DFT results

| compound | case | method | remark | C 1s core-level shift relative to C bonded to 3 H and Ga in gas-phase GaMe3 [eV] |
|---|---|---|---|---|
| hydroxylated wurtzite ZnO(0001) (5.6 bridging OH/nm²) | C atom (in C2H6Ga; bonded to 3 H and Ga; one of 2 alike) of the adsorbed product of the step O-H* + GaMe3 → O-GaMe2* + CH4, adsorption density 0.92 nm⁻² | PBEsol ΔSCF on r2SCAN+rVV10 geometries | not checked against measurements; the slab has an unscreened polarization field; the product may have lower forms | -2.61 |